Simulation summary

We ran DFT-r2SCAN on triclinic Na2ScInI4Br2 (P-1) and found that its density is 3.882 g cm⁻³, its mean NN distance is 2.882 Å, its lattice parameter a is 7.755 Å, its unit cell dimension b is 7.874 Å, its c is 8.054 Å and its mean bond length between the Na site and its 7 nearest neighbours is 3.273 Å. We ran DFT-HSE06 on tetragonal KCl2 (I4/mmm) and found that its density is 1.719 g cm⁻³, its mean NN distance is 2.703 Å, its lattice parameter a is 4.417 Å, its c is 21.78 Å and its mean bond length between the K site and its 5 nearest neighbours is 3.139 Å. When orthorhombic Ti2TaSi6 (C222) is calculated with DFT-r2SCAN, the density is 5.820 g cm⁻³, the mean NN distance is 2.557 Å, the lattice parameter a is 4.737 Å, the unit cell dimension b is 8.171 Å, the c is 6.563 Å and the mean bond length between the Ta site and its 10 nearest neighbours is 2.685 Å. We ran DFT-r2SCAN on cubic RuCu3 (Pm-3m) and found that its density is 9.977 g cm⁻³, its mean NN distance is 2.580 Å, its lattice parameter a is 3.648 Å and its mean bond length between the Ru site and its 12 nearest neighbours is 2.580 Å. When hexagonal Ti6HfSiC4 (P-6m2) is calculated with DFT-r2SCAN, the density is 5.847 g cm⁻³, the mean NN distance is 2.238 Å, the lattice parameter a is 3.072 Å, the c is 18.82 Å and the mean bond length between the Hf site and its 12 nearest neighbours is 3.111 Å. When cubic LiMoOsGa (F-43m) is calculated with DFT-r2SCAN, the density is 10.97 g cm⁻³, the mean NN distance is 2.613 Å, the lattice parameter a is 6.034 Å and the mean bond length between the Ga site and its 8 nearest neighbours is 2.613 Å. We ran DFT-HSE06 on ZnY2GeO6 (R-3) and found that its density is 6.116 g cm⁻³, its mean NN distance is 1.971 Å, its lattice parameter a is 5.469 Å, its c is 12.95 Å and its mean bond length between the Zn site and its 6 nearest neighbours is 2.089 Å. We ran DFT-HSE06 on orthorhombic CsRbC2N2 (Pmm2) and found that its density is 2.526 g cm⁻³, its mean NN distance is 1.822 Å, its average distance from Rb to its 8 nearest neighbors is 3.330 Å and its average distance from Cs to its 8 nearest neighbors is 3.329 Å. When half-Heusler TaRuSb (+2.4% uniaxial strain parallel to [001]) is calculated with DFT-r2SCAN, the density is 11.39 g cm⁻³, the mean NN distance is 2.674 Å, the minimum first-shell distance around Ta is 2.674 Å, the largest Ta–ligand distance in the first coordination shell is 2.674 Å and the mean lateral strain ε_lat is -0.762 %. When orthorhombic Nb3W3Mo3Mn2Fe (Imm2) is calculated with DFT-r2SCAN (remark: doubtful), the density is 11.79 g cm⁻³, the mean NN distance is 2.687 Å, the lattice parameter a is 4.401 Å, the unit cell dimension b is 13.20 Å, the c is 6.226 Å and the average distance from Mn to its 8 nearest neighbors is 2.690 Å. We ran DFT-r2SCAN on hexagonal WN (P-62m) and found that its density is 15.09 g cm⁻³, its mean NN distance is 2.026 Å, its lattice parameter a is 5.084 Å, its c is 2.918 Å and its W-site bond distance averaged over the first neighbor shell is 2.112 Å. Measurements on WN (hexagonal, P-6m2) find a density of 15940 kg/m³. We ran DFT-r2SCAN on tetragonal AuInPd2 (P4/mmm) and found that its density is 12.99 g cm⁻³, its mean NN distance is 2.795 Å, its lattice parameter a is 3.367 Å, its c is 5.912 Å and its mean bond length between the Pd site and its 13 nearest neighbours is 2.957 Å. When orthorhombic RbAgH2I4 (I222) is calculated with DFT-r2SCAN, the density is 4.183 g cm⁻³, the mean NN distance is 2.273 Å, the lattice parameter a is 6.755 Å, the unit cell dimension b is 8.821 Å, the c is 9.368 Å and the I-site bond distance averaged over the first neighbor shell is 1.924 Å. We ran DFT-PBEsol on LaRh2Ge2 (I4/mmm) and found that its density is 8.941 g cm⁻³, its mean NN distance is 2.606 Å, its lattice parameter a is 4.151 Å, its c is 10.56 Å and its mean bond length between the Rh site and its 4 nearest neighbours is 2.451 Å. In the lab, LaRh2Ge2 (I4/mmm) shows a = 4.184, c = 10.541 Å (CeAl2Ga2 type). We ran r²SCAN+D3(BJ) on trigonal ordered VTe1.75Se0.25 (P3m1) and found that its density is 6.543 g cm⁻³, its mean NN distance is 2.608 Å, its lattice parameter a is 7.367 Å, its c is 6.350 Å, its average distance from Te to its 3 nearest neighbors is 2.715 Å and its average distance from Se to its 3 nearest neighbors is 2.462 Å. We ran DFT-r2SCAN on rhombohedral InGa3TiSb5 (R3m) and found that its density is 5.310 g cm⁻³, its mean NN distance is 2.689 Å, its lattice parameter a is 4.396 Å, its c is 54.96 Å and its mean bond length between the Ti site and its 4 nearest neighbours is 2.738 Å. We ran DFT-r2SCAN on CaCu3B2 (P6/mmm) and found that its density is 5.857 g cm⁻³, its mean NN distance is 2.290 Å, its lattice parameter a is 5.149 Å, its c is 3.116 Å and its mean bond length between the Cu site and its 4 nearest neighbours is 2.153 Å. We ran DFT-r2SCAN on tetragonal AgCo7 (P4/mmm) and found that its density is 9.226 g cm⁻³, its mean NN distance is 2.471 Å, its lattice parameter a is 2.561 Å and its mean bond length between the Co site and its 12 nearest neighbours is 2.528 Å. We ran DFT-PBEsol on orthorhombic Ba2NiCu (Amm2) and found that its density is 5.722 g cm⁻³, its mean NN distance is 2.753 Å, its lattice parameter a is 4.407 Å, its unit cell dimension b is 4.406 Å, its c is 11.87 Å and its mean bond length between the Ni site and its 2 nearest neighbours is 2.432 Å. When rhombohedral V2CuC (R3m) is calculated with DFT-r2SCAN, the density is 6.489 g cm⁻³, the mean NN distance is 2.156 Å, the lattice parameter a is 2.854 Å, the c is 19.31 Å and the mean bond length between the Cu site and its 12 nearest neighbours is 2.763 Å. When LiScAuTl (F-43m) is calculated with DFT-r2SCAN, the density is 10.19 g cm⁻³, the mean NN distance is 2.884 Å, the lattice parameter a is 6.661 Å and the mean bond length between the Tl site and its 8 nearest neighbours is 2.884 Å. When TaTi2InB (P4/mmm) is calculated with DFT-r2SCAN, the density is 8.206 g cm⁻³, the mean NN distance is 2.342 Å, the lattice parameter a is 4.314 Å, the c is 4.374 Å and the mean bond length between the Ta site and its 2 nearest neighbours is 2.187 Å. When trigonal Sn4Pb2SeTe5 (P3m1) is calculated with DFT-PBEsol, the density is 7.172 g cm⁻³, the mean NN distance is 3.115 Å, the lattice parameter a is 4.441 Å, the c is 21.77 Å and the mean bond length between the Pb site and its 6 nearest neighbours is 3.177 Å. We ran DFT-r2SCAN on orthorhombic Zr4Nb4AlGa3 (Amm2) and found that its density is 7.073 g cm⁻³, its mean NN distance is 2.787 Å, its lattice parameter a is 5.470 Å, its unit cell dimension b is 5.468 Å, its c is 15.27 Å and its average distance from Ga to its 9 nearest neighbors is 2.821 Å.